transition-state theory on HSE06-D3(BJ)//r2SCAN+rVV10 with a CCSD(T) cluster correction predicts that the etch step (*O)2SiF(OH) + HF(g) + H2O(g) → (*O)2SiF2 + H2O(g) + H2O(g) (HF replacing OH, with H2O as the proton's relay) on α-quartz SiO2(0001) with a geminal silanol density of 9.7 nm⁻² (1.44 nm² supercell) (remark: r2SCAN+rVV10 missed its lab check on barriers) has a log10 of the rate constant of crossing the barrier in s⁻¹ (from the adsorbed state, 25 °C) of -5.1, a log10 of the rate constant of crossing the barrier in s⁻¹ (from the adsorbed state, 250 °C) of 2.4 and a log10 of the rate constant of crossing the barrier in s⁻¹ (from the adsorbed state, 600 °C) of 6.4.